According to r²SCAN, Ba$_{2}$InPaO$_{6}$ (#225) has a theoretical density of 7.39 g cm⁻³, an energy above the lowest-energy combination of other phases of -54 meV atom⁻¹ and a crystal binding energy relative to isolated atoms of 6.13 eV per atom.
At the r²SCAN level, InMo$_{3}$Se$_{3}$ (#176) shows a theoretical density of 6.66 g cm⁻³ and a crystal binding energy relative to isolated atoms of 4.36 eV per atom.
According to r2SCAN+rVV10, Sr$_{2}$ThP$_{2}$ (#166) has a theoretical density of 4.70 g cm⁻³, an energy above the lowest-energy combination of other phases of 35 meV atom⁻¹, a crystal binding energy relative to isolated atoms of 4.78 eV per atom and a DOS at E$_{F}$ of 0.46 per eV per atom.
According to r2SCAN+rVV10, Ca$_{2}$BeN$_{2}$ (#72) has a theoretical density of 3.22 g cm⁻³, an energy above the lowest-energy combination of other phases of 124 meV atom⁻¹ and a crystal binding energy relative to isolated atoms of 4.65 eV per atom.
At the r2SCAN+U+rVV10 level, Fe$_{3}$(HPO$_{4}$)$_{2}$(OH)$_{5}$·2H$_{2}$O (#8) shows a theoretical density of 2.98 g cm⁻³.
At the r2SCAN+rVV10 level, K4NaTe3 (I4/m) shows a theoretical density of 3.37 g cm⁻³, an energy above the lowest-energy combination of other phases of -17 meV atom⁻¹ and a crystal binding energy relative to isolated atoms of 2.73 eV per atom.
According to r2SCAN+U, V$_{2}$AsF$_{3}$ (#139) has a theoretical density of 4.15 g cm⁻³ and a DOS at E$_{F}$ of 0.276 per eV per atom.
According to r²SCAN, NiMnS$_{2}$ (#156) has a theoretical density of 4.62 g cm⁻³, an energy above the lowest-energy combination of other phases of 70 meV atom⁻¹ and a crystal binding energy relative to isolated atoms of 4.18 eV per atom.
According to r²SCAN, Al$_{3}$BC$_{3}$ (#194) has a theoretical density of 2.67 g cm⁻³, an energy above the lowest-energy combination of other phases of 6 meV atom⁻¹ and a crystal binding energy relative to isolated atoms of 5.90 eV per atom. In experiments on Al3BC3 (phase not stated), the density is 2.58 g/cm³ (ceramic).
At the r²SCAN level, ScTiSiP (#63) shows a theoretical density of 3.74 g cm⁻³, an energy above the lowest-energy combination of other phases of 57 meV atom⁻¹, a crystal binding energy relative to isolated atoms of 5.38 eV per atom and a DOS at E$_{F}$ of 0.34 per eV per atom.
According to r²SCAN, GaRuO$_{4}$ (#109) has a theoretical density of 6.30 g cm⁻³, an energy above the lowest-energy combination of other phases of 4 meV atom⁻¹ and a crystal binding energy relative to isolated atoms of 4.88 eV per atom.
At the r²SCAN level, SrCoIn$_{5}$ (#123) shows a theoretical density of 7.22 g cm⁻³, a crystal binding energy relative to isolated atoms of 2.84 eV per atom and a DOS at E$_{F}$ of 0.38 per eV per atom.
At the vdW-DF3-opt2 level, Bi$_{2}$CuO$_{2}$Br$_{3}$ (#129) shows a theoretical density of 7.36 g cm⁻³ and an energy above the lowest-energy combination of other phases of 16 meV atom⁻¹.
According to r²SCAN, BiSF (#194) has a theoretical density of 6.63 g cm⁻³, an energy above the lowest-energy combination of other phases of 37 meV atom⁻¹ and a crystal binding energy relative to isolated atoms of 3.40 eV per atom.
According to r²SCAN, LaRh$_{2}$B$_{2}$ (#70) has a theoretical density of 8.06 g cm⁻³, an energy above the lowest-energy combination of other phases of -13 meV atom⁻¹, a crystal binding energy relative to isolated atoms of 6.20 eV per atom and a DOS at E$_{F}$ of 0.38 per eV per atom.
At the GGA-PBE level, Cs2Au2Si (Fd-3m) shows a theoretical density of 6.43 g cm⁻³, an energy above the lowest-energy combination of other phases of 71 meV atom⁻¹, a crystal binding energy relative to isolated atoms of 2.63 eV per atom and a DOS at E$_{F}$ of 0.69 per eV per atom.
According to r²SCAN, MnGa$_{2}$ (#123) has a theoretical density of 6.72 g cm⁻³, a crystal binding energy relative to isolated atoms of 3.13 eV per atom and a DOS at E$_{F}$ of 0.39 per eV per atom.
At the GGA-PBE level, defect chalcopyrite zinc indium selenide shows a theoretical density of 5.11 g cm⁻³, an energy above the lowest-energy combination of other phases of -18 meV atom⁻¹ and a crystal binding energy relative to isolated atoms of 2.92 eV per atom. As measured, it has a density of 5.44 g/cm³ (defect chalcopyrite).
According to r2SCAN+rVV10, Y$_{4}$Si$_{2}$Te$_{9}$ (#12) has a theoretical density of 5.11 g cm⁻³, an energy above the lowest-energy combination of other phases of 6 meV atom⁻¹ and a crystal binding energy relative to isolated atoms of 4.46 eV per atom.
At the r2SCAN+rVV10 level, Eu$_{3}$Al$_{2}$P$_{4}$ (#15) shows a theoretical density of 5.04 g cm⁻³, a crystal binding energy relative to isolated atoms of 4.42 eV per atom and a DOS at E$_{F}$ of 0.09 per eV per atom. Measurements on Eu3Al2P4 (phase not stated) find a density of 4.858 g/cm³ (single crystal, 200 K, X-ray density, X-ray diffraction).
According to r²SCAN, α-lithium hexahydroaluminate has a theoretical density of 1.03 g cm⁻³, an energy above the lowest-energy combination of other phases of -31 meV atom⁻¹ and a crystal binding energy relative to isolated atoms of 2.57 eV per atom. Experimentally, it has a density of 1.02 g/cm³.
According to r²SCAN, Zr$_{3}$As (#82) has a theoretical density of 6.94 g cm⁻³, an energy above the lowest-energy combination of other phases of 16 meV atom⁻¹, a crystal binding energy relative to isolated atoms of 5.80 eV per atom and a DOS at E$_{F}$ of 0.52 per eV per atom.
At the r²SCAN level, NiAs-type VP (P63/mmc) (no spin) shows a theoretical density of 5.12 g cm⁻³, a crystal binding energy relative to isolated atoms of 4.92 eV per atom and a DOS at E$_{F}$ of 0.606 per eV per atom. As measured, VP (hexagonal, P63/mmc) has a density of 4.7 g/cm³.
According to r2SCAN+rVV10, AgAl$_{3}$S$_{5}$ (#4) has a theoretical density of 3.06 g cm⁻³, an energy above the lowest-energy combination of other phases of 46 meV atom⁻¹ and a crystal binding energy relative to isolated atoms of 4.36 eV per atom.
At the r²SCAN level, Th$_{2}$NiPt (#38) shows a theoretical density of 12.74 g cm⁻³, an energy above the lowest-energy combination of other phases of 24 meV atom⁻¹, a crystal binding energy relative to isolated atoms of 6.38 eV per atom and a DOS at E$_{F}$ of 0.66 per eV per atom.
At the r2SCAN+U+rVV10 level, tetragonal scheelite bismuth orthovanadate shows a theoretical density of 7.13 g cm⁻³ and an energy above the lowest-energy combination of other phases of -67 meV atom⁻¹. Experimentally, BiVO4 (pucherite, Pbcn) has a density of 6.57 g/cm³.
According to r²SCAN, cubic PbVO3 (Pm-3m) has a theoretical density of 8.75 g cm⁻³, an energy above the lowest-energy combination of other phases of 69 meV atom⁻¹, a crystal binding energy relative to isolated atoms of 5.29 eV per atom and a DOS at E$_{F}$ of 0.30 per eV per atom.
At the r²SCAN level, tristrontium tungstate (Sr$_{3}$WO$_{6}$) (#225) shows a theoretical density of 5.87 g cm⁻³, an energy above the lowest-energy combination of other phases of 145 meV atom⁻¹ and a crystal binding energy relative to isolated atoms of 5.89 eV per atom.
According to r²SCAN, MnVO3 (P-1) has a theoretical density of 4.91 g cm⁻³.
At the r2SCAN+rVV10 level, RbAl3Ge3 (Pm-3n) shows a theoretical density of 3.57 g cm⁻³, an energy above the lowest-energy combination of other phases of 86 meV atom⁻¹, a crystal binding energy relative to isolated atoms of 3.50 eV per atom and a DOS at E$_{F}$ of 0.38 per eV per atom.
According to r²SCAN, KCoO$_{2}$ (#33) has a theoretical density of 3.57 g cm⁻³, an energy above the lowest-energy combination of other phases of 15 meV atom⁻¹ and a crystal binding energy relative to isolated atoms of 4.26 eV per atom. In the lab, KCoO2 (tetragonal, P4/nmm) shows a density of 3.65 g/cm³ (powder, directly measured, not X-ray density).
According to r2SCAN+rVV10, KRe2N5 (R-3m) has a theoretical density of 5.05 g cm⁻³, an energy above the lowest-energy combination of other phases of 307 meV atom⁻¹ and a crystal binding energy relative to isolated atoms of 5.05 eV per atom.